formula	case	functional	remark	bond length Ru-H [Å]	shortest bond length Ru-Ru [Å]	longest bond length Ru-Ru [Å]	bond length Ru-Ge (to the adsorbate) [Å]
uncovered (0001) face of ruthenium	surface Ru atom (bonded to H and 9 Ru, and to Ge of the adsorbate; 0.1 Å above the adsorbate-free surface's top heavy atom; one of 3 alike) beside reacted GeH4 (split into GeH (on Ru) and 3 × H (on Ru)), θ = 0.99 nm⁻²	r2SCAN+rVV10	other products may be lower	1.80	2.62	2.79	2.43